Simulation summary

Formula & System & Theory & Remark & Adsorption energy (negative if bound) [eV] \\
\hline
CoCp(CO)2 adsorbed on dried amorphous SiO2, with strained, exposed Si and 1.4 free OH per nm² & non-dissociative adsorption, θ = 0.69 nm⁻² & RPBE-D3//r2SCAN+rVV10 & the same calculation in r2SCAN+rVV10 missed its lab check; one small patch, and a learned potential made the glass; the surface is metastable, as it has a lower form; at best metastable, as a reacted form is lower in r2SCAN+rVV10 & -0.77 \\